Computed values

We ran r²SCAN on an In atom (with a share of the trapped electrons; neighbours O at 2.08, 2.15, 2.25 and 2.36 Å; nearest metal In at 2.91 Å; 1.89 Å from the defect) at an O vacancy (charge 0; the missing O was bonded to 2 In, 1 Ga and 1 Zn; nearest metals In at 1.8 Å, In at 1.9 Å, Ga at 2.2 Å, Zn at 2.5 Å and Ga at 3.6 Å) in a-InGaZnO (In:Ga:Zn = 1:3:2) (remark: not checked against measurements; a learned potential made the glass; with the core hole its sign may differ) and found that its initial-state In 1s binding-energy shift (relative to its element's mean in the defect-free film) is 0.15 eV and its initial-state In 1s binding-energy shift (relative to the same atom without the defect) is 0.26 eV. We ran GGA-PBEsol on AlN in the flat-layer P6_3/mmc-type hexagonal structure (planarity imposed), 4.17% of cation sites occupied by B (stress-free, Al₄₆B₂N₄₈ SQS supercell, one configuration) (remark: not checked against measurements) and found that its lattice constant a is 3.260 Å and its lattice constant c is 4.199 Å. When the Sr_{Ga} defect in zinc-blende GaAs (charge state -1, off-center Sr, free-carrier scattering neglected, defect concentration 1×10²⁰ cm⁻³, 300 K, RTA) is calculated with r²SCAN + T-matrix and Boltzmann transport (remark: this method missed its lab check on dopants that give free carriers; the defect's scattering is probably a little low; rough, as an atom is too loosely held to be harmonic), the phonon frequency (below which 50% of the heat is carried) is 2.4 THz and the phonon mean free path (below which 50% of the heat is carried) is 66 nm. We ran r²SCAN on r²SCAN+rVV10 geometries on the reaction Al-O + H2O → Al-OH + H-O of one molecule with one Al-O bond in amorphous phase of Al₂SiO₅ (one bond chosen as representative, 1.8 Å long, coordination 4 O at the attacked Al and 3 Al at the leaving O, angles to the bond at that O 123° and 127°) (remark: the same calculation in r2SCAN+rVV10 missed its lab check on reaction energies; a learned potential made the glass; other bonds change too; the search is unsure in glasses with a metal; the attacked bond doesn't fully break) and found that its reaction energy (from the free gas and the empty glass, negative if favourable) is 1.05 eV. When the reaction COOH* → CO2* + H* on Si-terminated Mo5Si3(110) is calculated with harmonic transition-state theory on RPBE//rev-vdW-DF2, the log10 of the forward rate constant in s⁻¹ (200 °C) is 4.6, the log10 of the forward rate constant in s⁻¹ (300 °C) is 6.0, the log10 of the forward rate constant in s⁻¹ (400 °C) is 7.0 and the log10 of the backward rate constant in s⁻¹ (300 °C, per site at unit coverages) is 3.7. When an O atom (bonded to 2 In, 1 Ga and 1 Zn; 3.45 Å from the defect) at an O vacancy (charge +2; the missing O was bonded to 2 In and 1 Zn; nearest metals In at 2.0 Å, In at 2.1 Å, Zn at 2.8 Å, Zn at 3.5 Å and Ga at 3.6 Å) in InGaZnO₄ (amorphous) is calculated with LAK on r²SCAN geometries (remark: such values missed their lab check; a learned potential made the glass; includes a lasting rearrangement of the glass), the quadrupole coupling C_Q of ¹⁷O is 2.84 MHz. We ran r²SCAN on HfO₂ (Pca2₁) doped with Ti at 6.25% of the cation sublattice ((001) film, -1% biaxial strain, Hf₃₀Ti₂O₆₄ SQS cell, single domain, axis 1 = long axis, axis 3 ∥ P (fluorite reference)) (remark: not checked against measurements) and found that its elastic constant C11 is 407 GPa, its elastic constant C22 is 417 GPa, its elastic constant C33 is 419 GPa, its elastic constant C23 is 138 GPa, its elastic constant C13 is 114 GPa and its elastic constant C12 is 160 GPa. We ran r²SCAN+rVV10 on aluminum and niobium co-doped tetragonal-phase HfO₂ (P42/nmc), at 6.25% and 6.25% of cation sites, respectively (on a (001) polar-phase template at -2% epitaxial strain, in its own energetically favored orientation, one Hf₂₈Al₂Nb₂O₆₄ quasirandom configuration) (remark: the tetragonal cell is distorted, and is tetragonal only on average) and found that its mean Bader charge of Al is 2.59 e, its mean Bader charge of Hf is 2.72 e, its mean Bader charge of Nb is 2.88 e and its mean Bader charge of O is -1.36 e. We ran HSE06 on r²SCAN geometries on a Ga atom (bonded to 4 O; 3.94 Å from the defect) at an O vacancy holding one H (charge +1; as H on metal; the missing O was bonded to 1 In and 2 Ga; nearest metals Ga at 1.8 Å, In at 2.3 Å, Ga at 2.7 Å, In at 3.6 Å and In at 3.6 Å) in a-InGaZnO (In:Ga:Zn = 4:1:1) (remark: such values missed their lab check; a learned potential made the glass) and found that its quadrupole coupling C_Q of ⁷¹Ga is 23.0 MHz. We ran ωB97M-V//PBE0-D3(BJ) on gaseous Rh(C2H4)2Cp and found that its ground-state spin multiplicity is 1. When the nearest metal to an H on metal at an O vacancy holding one H (charge +1) in a-InGaZnO (In:Ga:Zn = 5:1:3) is calculated with LAK ΔSCF on r²SCAN geometries (remark: not checked against measurements; a learned potential made the glass; some sites aren't minima in HSE06; some sites include a lasting rearrangement of the glass), the scatter (1σ) of the core-level In 3d binding-energy shift (over 6 sites where that is In) is 0.31 eV. When the band of the rock of NH2 bonded to Si (the lower in wavenumber of 2 such; 2 modes per cell) at the reacting site after the step N-H* + MoF6 → N-MoF5* + HF on (0001) surface of β-Si₃N₄ bearing 6.0 NH₂ and 6.0 NH per square nanometer (computational cell 1.5 nm² in area) is calculated with rev-vdW-DF2 (remark: such values missed their lab check in r2SCAN+rVV10; the product may have lower forms; less sure, as it couples to atoms that were held), the harmonic wavenumber (intensity-weighted mean) is 794 cm-1.